First-principles data

At the r²SCAN+rVV10 level, a slab model of the orthorhombic Pbcn HfO₂ (001) surface (free-standing, 5 cation layers) (clean slab, indexed to a 4.9 × 5.7 × 5.2 Å bulk cell) (remark: not checked against measurements) shows a surface stress f along the 4.90 Å cell axis (f > 0 for tension) of 1.22 N/m, an in-plane surface stress normal to the 4.90 Å lattice vector (positive = tensile) of -1.11 N/m and a magnitude of the shear component of the surface stress along the 4.90 Å axis of 0.01 N/m.